* brookite TiO$_2$ (010), 9.2-Å-thick slab: PET-MAD-S 1.6 (machine-learned potential) surface energy 1.15 J/m2; vs expt.: TiO2 (brookite, Pbca): mean surface energy = 1 J/m² (calorimetry)
* AlBNAs (11$\bar{2}$0) (No. 160), 6.5-Å-thick slab: HSE06@PBE electron affinity 3.40 eV
* ordered NbW$_{0.5}$Mo$_{0.5}$ (010) (No. 65), 4.5-Å-thick slab: r2SCAN work function 4.56 eV
* FeCoNi, (100)-oriented slab, approximately 12 Å in thickness, {0001}-oriented in the parent hexagonal frame, platinum in place of the outermost cobalt: r2SCAN density of states within about 0.2 eV of the Fermi level 0.670 states/eV per atom, spin polarisation near the Fermi level -56.69 %, largest spin moment on one atom 2.789 μB